ωB97M-V/C-PCM//B3LYP-D4 gives silicon–oxygen bond rupture in a cluster model of P2O5–SiO2 glass, Si(OH)₃-OPO(OH)₂, through acid hydrolysis with the H₃O⁺ ion in aqueous media (associative pathway, 3 additional explicit waters, etchant concentration 1 mol/L) (remark: this method missed its lab check; in ωB97M-V/SMD it lies below a neighboring minimum, so is no barrier from that side; probably too high, as the hydronium must stay beside the bond) a Gibbs energy of the second transition state relative to the separated reactants (H transfer, 25 °C) of 45.5 kJ/mol.
RPBE//r²SCAN+rVV10 gives the ligand transfer O* + BBr3 → O-BBr2* + Br*, which hands Br to a top Sn atom (originally bonded to 5 O) on bare rutile SnO2(110) (1.29 nm² cell) (remark: not checked against measurements; sensitive to the slab's thickness) an adsorption energy before reaction (negative if bound) of 0.59 eV and a reaction energy (from the separated reactants to the product) of -1.64 eV.
r²SCAN+rVV10 predicts that the reaction PH2* + H* → PH* + H2(g) (elimination from an adsorbed fragment; the group's H leaves with the other site's H, and its P atom bonds to that site) at two bonded surface atoms (In-PH2 and As-H) on otherwise adsorbate-free InAs(110) surface (periodic surface cell, 1.57 nm²) (remark: the surface rearranged as it relaxed) has a zero-point correction to the reaction energy (to the separated products) of -0.13 eV.
PBEsol on HSE06 geometries gives Fe on the Al site (Fe_Al) in 2H-aluminium nitride (charge 0, spin 5/2, about C3v symmetry, nucleus: Fe with 4 N at 1.95 to 1.97 Å, part of the defect and with the most spin) a net spin on the atom (in its Voronoi cell) of 3.814 electrons.
r²SCAN ΔSCF on r²SCAN+rVV10 geometries gives a Si atom (in Cl2HO3Si; bonded to O and 2 Cl, and to O of the surface) of the adsorbed product of the step O-SiHCl2* + O3 → O-SiCl2(OOOH)* (earlier: SiHCl3 binds at O-H and loses Cl as HCl) on α-cristobalite SiO₂(101) with 4.9 Q³ silanols/nm² (at a coverage of 0.61/nm²) (remark: its lab check passed, but had no case like this; the product may have lower forms) a core-level Si 2p3/2 binding energy (from the vacuum level of the adsorbate-free surface, calibrated to one measured line) of 109.14 eV, a core-level Si 2p3/2 binding-energy shift (relative to the substrate's own line) of 0.50 eV, an initial-state part of the Si 2p3/2 shift (relative to the substrate's own line) of 0.76 eV and a final-state (screening) part of the Si 2p3/2 shift (relative to the substrate's own line) of -0.26 eV.
LAK on r²SCAN geometries predicts that a Ga atom (bonded to 4 O; 3.57 Å from the defect) at an O vacancy (charge 0; the missing O was bonded to 3 Ga; nearest metals Ga at 1.5 Å, Ga at 1.6 Å, Ga at 2.6 Å, Ga at 3.5 Å and Zn at 3.5 Å) in amorphous In-Ga-Zn-O (In:Ga:Zn = 1:4:1) (remark: such values missed their lab check; a learned potential made the glass; the sign means little, as η is near 1) has a quadrupole coupling C_Q of ⁷¹Ga of -13.2 MHz.
DD-r²SCAN gives the Ca–W complex (Ca_Hf–W_Hf) in baddeleyite-type hafnium(IV) oxide (ground-state structure at each charge state q) (remark: not checked against measurements) a transition level above valence band (-1/-2) of 4.34 eV, a pressure coefficient of the transition level's height above the valence band (-1/-2) of 28 meV/GPa and a pressure coefficient of the transition level's depth below the conduction band (-1/-2) of -21 meV/GPa.
non-spin-polarized r²SCAN+rVV10//rev-vdW-DF2 in VASP predicts that the reaction Al(CH3)* → Al* + CH3* on Pt(111) (remark: the same calculation in rev-vdW-DF2 missed its lab check; these minima needn't be the lowest) has a forward barrier from the local minimum just before the transition state of 0.073 eV and a reverse barrier from the local minimum just after the transition state of 0.413 eV.
r²SCAN predicts that a Ga atom (bonded to 4 O; 3.61 Å from the defect) at an O vacancy with one H 3.8 Å away (charge -1; as H on metal; the missing O was bonded to 2 Ga and 1 Zn; the metals nearest to the vacant site are Zn at 1.7 Å, Ga at 1.8 Å, Zn at 2.1 Å, Zn at 2.4 Å and Zn at 2.8 Å) in amorphous Ga-Zn oxide (Ga:Zn = 1:2) (remark: not checked against measurements; a learned potential made the glass; metals trap two of the electrons, and in HSE06 such forms are almost never as stable as charge +1; without the cell's charged background, about 0.2 eV higher per unit of positive charge; with the core hole its sign may differ) has an initial-state Ga 1s binding-energy shift (relative to its element's mean in the defect-free film) of -0.36 eV and an initial-state Ga 1s binding-energy shift (relative to the same atom without the defect) of -0.62 eV.
LAK on r²SCAN geometries gives a Zn atom (bonded to 4 O at 1.95 to 2.07 Å) in amorphous In-Ga-Zn-O (In:Ga:Zn = 3:1:1) (defect-free quenched configuration #5) (remark: such values missed their lab check; a learned potential made the glass; the sign means little, as η is near 1) a quadrupole coupling C_Q of ⁶⁷Zn of -17.7 MHz.
harmonic transition-state theory on RPBE//rev-vdW-DF2 predicts that the reaction Al(CH3)3* + MoF6* → Al(CH3)3F* + MoF5* on Mo(111) (remark: the path may rise further; a lower minimum lies just before the saddle; only an estimate, as no saddle converged; further bonds break past the saddle) has a log10 of the forward rate constant in s⁻¹ (200 °C, per site at unit coverages) of 6.8, a log10 of the forward rate constant in s⁻¹ (300 °C, per site at unit coverages) of 7.5 and a log10 of the forward rate constant in s⁻¹ (400 °C, per site at unit coverages) of 8.0.
r²SCAN+rVV10 with PBEsol's Born charges and ε∞ gives perovskite-phase SrHfO₃ with 1 magnesium and 1 tungsten co-substituted for hafnium in every 8 formula units (lowest-energy arrangement found, stress-free relaxation, SG P1̄, pseudocubic axes chosen so a ≤ b ≤ c, single domain at 0 K with strain fixed) (remark: this method missed its lab check) a mean static permittivity of 34.6, a static permittivity along a of 38.8, a static permittivity along b of 36.8 and a static permittivity along c of 28.3.
r²SCAN+rVV10 predicts that near-interfacial oxygen vacancy in the HfO₂/Si(001) system (1.1 Å into the amorphous HfO2 from interface 1, the upper (001) face of Si against HfO2, total charge 0, reaction: the O vacancy + H2 → 2 H on its cations) (remark: one path at one site in one model; the bonds that change differ from those named; the reactants have a lower arrangement; not checked against measurements) has an energy of the initial state relative to the neutral site alone and H2 in the gas of 0.30 eV.
RPBE at r²SCAN's lattice predicts that the Ge–Li complex (Ge_Si–Liᵢ) in diamond cubic elemental silicon in Fd3̄m (q = +1, C3v) has a bond length Li-Ge (at the defect, 64-site cell, one k-point) of 2.444 Å.
ωB97M-V/C-PCM//B3LYP-D4 gives the aqueous cleavage of the Si-O bond of Si(OH)2-O in the ring Si(OH)2O(SiH2O)4 (a cluster model of SiO2) by two HF (with 3 extra water molecules treated explicitly, 1 mol L⁻¹ preassembled etchant, via an associative pathway) (remark: this method missed its lab check; in ωB97M-V/SMD it lies below a neighboring minimum, so is no barrier from that side; a structure keeps a stray imaginary mode) a Gibbs energy of the third transition state relative to the separated reactants (Si-O breaks, 25 °C) of 38.9 kJ/mol.
r²SCAN predicts that H at an interstitial site in amorphous In-Sn oxide (In:Sn = 9:1 at. ratio) (mean across sites) (remark: a learned potential made the glass; not checked against measurements; the RPA puts such levels lower in energy) has a transition level below conduction band (+1/-1, counting only the hydride at -1) of -1.60 eV.
binary-encounter-Bethe (BEB) theory on G0W0 levels//ωB97X-D3(BJ) gives gaseous RuCl3(NH2) (name: amidotrichlororuthenium) (remark: not checked against measurements) an electron-impact ionization rate coefficient (Maxwellian electrons, kT = 2 eV) of 5.2e-16 m³/s, an electron-impact ionization rate coefficient (Maxwellian electrons, kT = 3 eV) of 4.3e-15 m³/s, an electron-impact ionization rate coefficient (Maxwellian electrons, kT = 5 eV) of 2.8e-14 m³/s and an electron-impact ionization rate coefficient (Maxwellian electrons, kT = 10 eV) of 1.4e-13 m³/s.
r²SCAN+rVV10 with HSE06 band edges predicts that C on Zn's site in MgZnSe2 in P-4m2 (an ordered alloy) (remark: the host's gap may be too narrow) has a transition level above valence band (+2/+1) of 0.98 eV, a transition level below conduction band (+2/+1) of 1.96 eV, a transition level above valence band (+1/0) of 1.40 eV, a transition level below conduction band (+1/0) of 1.55 eV, a transition level above valence band (0/-1) of 2.14 eV and a transition level below conduction band (0/-1) of 0.80 eV.
r²SCAN predicts that an O atom (bonded to 4 Zn; 3.52 Å from the defect) at an O vacancy (charge +2; the missing O was bonded to 1 In and 3 Zn; nearest metals In at 1.9 Å, Zn at 2.2 Å, Zn at 2.6 Å, Zn at 3.0 Å and Zn at 3.3 Å) in amorphous In-Zn oxide (In:Zn = 1:1) (remark: such values missed their lab check; a learned potential made the glass; includes a lasting rearrangement of the glass) has a quadrupole coupling C_Q of ¹⁷O of 2.30 MHz and a field-gradient asymmetry η of 0.45.
HISS predicts that substitutional nitrogen (N_O) with additional hydrogen near the a-Al₂O₃/a-InGaZnO₄ heterointerface (2.7 Å from interface 2 on the amorphous InGaZnO₄ side) (remark: one site in one model; the defect moves or rebonds away from this site; an unsure charge correction; the passivant doesn't stay bonded at the defect; a nearby site is lower; a lower state of another sort isn't counted; includes a wider rearrangement of the stack; not checked against measurements) has a binding energy (positive if bound) relative to a free H atom (charge +5 before and after) of 3.57 eV, a binding energy (positive if bound) relative to a free H atom (Fermi level at the VBM of amorphous InGaZnO4) of 5.55 eV and a binding energy (positive if bound) relative to a free H atom (Fermi level at mid-gap of amorphous InGaZnO4) of 3.63 eV.
r²SCAN on HSE06 geometries predicts that Mg on Zr's site next to N on O's site in monoclinic ZrO2 in P21/c (charge +2, spin 1/2, on the O site with 3 Zr at a mean 2.09 Å, about C1 symmetry, nucleus: O with 1 N at 1.36 Å and 2 Zr at 2.17 to 2.28 Å, 1.36 Å from the atom with the most spin) (remark: in a test radical the isotropic part was over 25% off the all-electron value) has an isotropic ¹⁷O hyperfine coupling a of -18.0 MHz and an axial ¹⁷O hyperfine coupling b (A∥ = a + 2b) of -23.0 MHz.
r²SCAN+rVV10 gives a top Ga atom (originally bonded to 3 O) carrying 3 Cl and 1 CO (the surface has 3 H on its O atoms) on bare (010) surface of β-Ga₂O₃ (1.37 nm^2 surface supercell) (remark: a state may be metastable; the surface is metastable, as it has a lower form) an outward displacement of the Ga atom of 1.82 Å.
RPBE//rev-vdW-DF2 gives the reaction Ru(Me-amd)2(CO)2* → Ru(Me-amd)2(CO)* + CO* on Ru(0001) precovered with 10.1 H per nm² (1.59 nm² cell, Me-amd: N,N'-dimethylacetamidinate) (remark: the search may have missed a lower arrangement of the layer; the clean surface was searched harder than the layer) an energy of the transition state less that on the clean surface, both relative to the gas of 1.32 eV.
HSE gives Si on the Y site (Si_Y) in C-type yttrium sesquioxide (6-fold O-coordinated Y site, mean distance 2.28 Å, total magnetic moment 0 μB for q = +1 and 1 μB for q = 0) (remark: one charge is never the lowest (negative U); the carrier changes its orbital on the way; such barriers missed their lab check, and real ones can be far lower) a Marcus capture barrier (electron capture at charge +1) of 0.03 eV.